r2SCAN meta-GGA predicts that a (311)-oriented surface of TiAuIn (F$\bar{4}$3m, cubic) (remark: may be polar) has a specific surface energy of 1.54 J/m².
r²SCAN+rVV10 gives a (11$\bar{2}$)-oriented surface of Cs$_2$SiTe$_3$ (C2/m, monoclinic) a specific surface energy of 0.23 J/m².
DFT (PBEsol) predicts that a (010)-oriented surface of NaTlS (Pnma, orthorhombic) has a specific surface energy of 0.25 J/m².
r2SCAN meta-GGA predicts that BaCu3AuTe2(10-3) surface (P2_1/m, #11) has a specific surface energy of 0.45 J/m².
r²SCAN+rVV10 gives a (010)-oriented surface of Sr$_6$Ge$_5$N$_2$ (Pmmn, orthorhombic) a specific surface energy of 0.97 J/m².
r2SCAN meta-GGA predicts that NaNbTe2(0001) surface (P6_3/mmc, #194) has a specific surface energy of 0.53 J/m².
r2SCAN meta-GGA gives the (111) surface of ScNiC2 (P4/nmm) (no spin) a specific surface energy of 1.36 J/m².
r2SCAN meta-GGA gives a (02$\bar{2}$1)-oriented surface of NdOs$_3$IrSb$_{12}$ (R$\bar{3}$, rhombohedral) (remark: may be polar) a specific surface energy of 1.00 J/m².
r2SCAN meta-GGA gives a (110)-oriented surface of TaVMn$_2$ (Fm$\bar{3}$m, cubic) (treated as non-magnetic) a specific surface energy of 3.33 J/m².
r2SCAN meta-GGA predicts that a (10$\bar{1}$4)-oriented surface of Sr$_2$CaTi$_3$Pd$_6$Sb$_6$ (P3m1, trigonal) has a specific surface energy of 0.91 J/m².
r2SCAN meta-GGA gives a (10$\bar{1}$1)-oriented surface of Zr$_2$GaC MAX phase a specific surface energy of 1.94 J/m².
r²SCAN+rVV10 gives a (11$\bar{2}$0)-oriented surface of NaAgIn$_2$Se$_4$ (R3m, rhombohedral) a specific surface energy of 0.48 J/m².
r2SCAN meta-GGA gives a (10$\bar{1}$2)-oriented surface of RhBO$_3$ (P6$_3$22, hexagonal) a specific surface energy of 1.57 J/m².
r²SCAN+rVV10 predicts that the (0001) surface of Sn4AsP3 (P-3) has a specific surface energy of 0.21 J/m².
r2SCAN meta-GGA gives a (10$\bar{1}$1)-oriented surface of Sc$_4$Zr$_2$Si$_3$B$_3$Se$_3$ (P$\bar{6}$2m, hexagonal) a specific surface energy of 1.42 J/m².
r²SCAN+rVV10 gives a (10$\bar{1}$1)-oriented surface of AcIn$_3$ (P6$_3$/mmc, hexagonal) a specific surface energy of 0.96 J/m².